DFT results

monoclinic K3MgO12P3Zn2 (space group C2) / PBEsol / density 2.751 g/cm³ / mean distance to the nearest neighbour 1.762 Å / lattice constant a 17.11 Å / lattice constant b 7.657 Å / lattice constant c 5.412 Å / β of the conventional cell 108.4 °
trigonal HfMo2N4V (space group P3m1) / PET-MAD-S 1.6 (machine-learned potential) / lowest optical phonon at the zone centre (negative if imaginary) 107.5 cm⁻¹
monoclinic AgCo3NbNi (space group Cc) / MACE-MPA-0 (machine-learned potential) / transverse speed of sound in a polycrystal 3.044 km/s / elastic Debye temperature 433.0 K
tetragonal CuRh4Sb3Sr2 (space group P-4m2) / r2SCAN / formation energy -0.67 eV/atom